Simulation summary

CoNiSi$_4$ (R$\bar{3}$m, no. 166)
functional: PBEsol
lattice constant a: 3.777 Å
cell length c: 18.55 Å
calculated density: 4.999 g/cm^3
mean NN distance: 2.296 Å
shortest interatomic distance d$_{min}$: 2.282 Å

MgGaAlO$_4$ (Imma, no. 74), substitutional zinc impurity at the magnesium site, 1 in every 4 substituted
functional: PBEsol
lattice constant a: 5.779 Å
lattice parameter b: 5.856 Å
cell length c: 8.252 Å
mean distance between the dopant and its 4 nearest neighbours: 1.962 Å
atomic volume change ΔΩ/Ω$_0$: -0.097 %